First-principles data

At the HSE06 level, Ti substituting for Al paired with Y substituting for Al in 2H-AlN (charge -1, spin 1, about Cs symmetry, nucleus: Al with 4 N at 1.85 to 1.92 Å, 2.87 Å from the atom with the most spin, mean of 2 alike) (remark: the isotropic part lacks core polarization) shows a smallest-magnitude principal component of A(²⁷Al) of 4.92 MHz, a ²⁷Al principal hyperfine constant A_ii (middle in magnitude) of 5.25 MHz and a largest-magnitude principal component of A(²⁷Al) of 6.37 MHz.
According to HSE06, an Ir interstitial in sapphire (Al2O3) (charge -2, spin 1/2, about C1 symmetry, nucleus: Al with 6 O at 1.84 to 1.99 Å, 4.37 Å from the atom with the most spin) (remark: a lower, rearranged state exists; the isotropic part lacks core polarization) has a smallest-magnitude principal component of A(²⁷Al) of 37.9 MHz, a ²⁷Al principal hyperfine constant A_ii (middle in magnitude) of 38.0 MHz and a largest-magnitude principal component of A(²⁷Al) of 45.8 MHz.